Calculated properties

Within LAK, Cl substituting for C (site 2 of 2) in Zr2CN [P-3m1] (1 in 9) (remark: doubtful: it includes the strain energy of another functional's geometry) is found to have a substitution energy E_sub of 0.40 eV. A Cl_S center (4-fold site) in copper chromium disulfide [R3m, no. 160] (1 of 14 replaced) was studied in DFT (PBEsol), where its substitution energy E_sub equals 0.52 eV. Within DFT (PBE), O substituting for N (next to 6 Sc) in Sc5AlN6 [C2/m] (1 in 12) is found to have a substitution energy E_sub of -2.92 eV. Ge substituting for As (site 5 of 6) in In2AlAs3 [P3m1] (1 in 24) was studied in r2SCAN meta-GGA, where its substitution energy E_sub equals 1.38 eV. Within PET-OMat-S (machine-learned potential), a Mo_Hf center (site 2 of 3) in HfTaCN [P1, no. 1] (1 of 6 replaced) is found to have a substitution energy E_sub of 2.03 eV. A P_Se center (next to 2 Cd and 2 Hg) in ordered Cd0.75Hg0.25S0.5Se0.5 [Pmm2, no. 25] (1 of 8 replaced) was studied in DFT-LDA (remark: doubtful: it includes the strain energy of another functional's geometry), where its substitution energy E_sub equals 1.54 eV. A Si_N center (next to 3 Al and 3 Y) in ordered YSc0.5Al0.5N2 [R-3m, no. 166] (1 of 16 replaced) was studied in r2SCAN meta-GGA, where its substitution energy E_sub equals 3.82 eV. Within PBE+D3(BJ), Cd substituting for Zn in Ta2ZnS4 [P-3m1] (1 in 4) is found to have a substitution energy E_sub of 0.70 eV. A Zn_Ga center in a sheet of gallium monoselenide (1 of 18 replaced) was studied in DFT (PBEsol), where its substitution energy E_sub equals 0.97 eV. Al substituting for Nb in SnNbS4 [P3m1] (1 in 4) was studied in DFT-LDA (remark: doubtful: it includes the strain energy of another functional's geometry), where its substitution energy E_sub equals 0.74 eV. Within PET-MAD-S 1.6 (machine-learned potential), S substituting for P in Mo4BCP2 [P-3m1] (1 in 8) is found to have a substitution energy E_sub of 0.20 eV. Within MACE-MPA-0 (machine-learned potential), O substituting for N (next to 6 Zr) in HfZr3N4 [Pm-3m] (1 in 32) is found to have a substitution energy E_sub of -1.56 eV. Within DFT (PBE), P substituting for C in NbMoCN [P63mc] (1 in 8) is found to have a substitution energy E_sub of 0.65 eV. A Sb_Ge center (next to 4 Si) in ordered Si0.5Ge0.5 [P3m1, no. 156] (1 of 16 replaced) was studied in PET-MAD-S 1.6 (machine-learned potential), where its substitution energy E_sub equals 0.73 eV. Within RPBE, a Mn_Re center in Re2C [P63/mmc, no. 194] (1 of 16 replaced) (remark: doubtful: it includes the strain energy of another functional's geometry) is found to have a substitution energy E_sub of 0.36 eV. An I_S center in MoTaS2Se2 [P-6m2, no. 187] (1 of 8 replaced) was studied in DFT-LDA (remark: doubtful: it includes the strain energy of another functional's geometry), where its substitution energy E_sub equals 0.37 eV.